{"compound": "180° domain wall of (010) orientation in ZrO2 in its polar orthorhombic Pca2_1 structure", "system": "-3% biaxial strain ⊥ polar axis, tetragonal motif kept, polar layers shifted half a cell", "method": "LDA on r²SCAN+rVV10 geometries", "remark": "not checked against measurements; no true barrier, as the top lies below an end in this method", "barrier for the whole wall to move one step (with oxygen staying in its cation tetrahedron) [mJ/m²]": -7.7}
{"compound": "(100) 180° DW in the tetragonal phase of BaTiO3", "system": "at -1.5% biaxial strain perpendicular to the polar axis", "method": "LDA on r²SCAN+rVV10 geometries", "remark": "not checked against measurements; may not be converged with the cell's length", "barrier for the whole wall to move one step [mJ/m²]": 91.4}
{"compound": "(10-10)-plane 180° domain wall of wz-BN", "system": "zigzag IDB*, +4% biaxial strain in the c-plane", "method": "GGA-PBEsol", "remark": "not checked against measurements; the path didn't fully converge", "barrier for the whole wall to move one step [mJ/m²]": 1494.2}
{"compound": "the 180° domain wall on (010) in polar orthorhombic (Pca21) HfO2", "system": "with the tetragonal pattern reversed and the polar layers shifted by half a cell, at +1% biaxial strain across the polar axis", "method": "r²SCAN", "remark": "not checked against measurements; the cell's two walls differ; the path didn't fully converge; the true top may be higher", "barrier for the whole wall to move one step (with oxygen staying in its cation tetrahedron) [mJ/m²]": 223.2}
{"compound": "the 180° domain wall on (100) in tetragonal PbTiO3", "system": "at -2% biaxial strain across the polar axis", "method": "LDA on r²SCAN+rVV10 geometries", "remark": "not checked against measurements; may not be converged with the cell's length", "barrier for the whole wall to move one step [mJ/m²]": 429.9}
{"compound": "(100) 180° DW in the tetragonal phase of KNbO3", "system": "at -3% biaxial strain perpendicular to the polar axis", "method": "HSE06 on r²SCAN+rVV10 geometries", "remark": "not checked against measurements; the path didn't fully converge; may not be converged with the cell's length", "barrier for the whole wall to move one step [mJ/m²]": 380.5}